Computed values

formula  symmetry  case  method  surface energy [J/m2]
MnCuGa  P6_3/mmc  (11-20) face  r2SCAN meta-GGA  1.51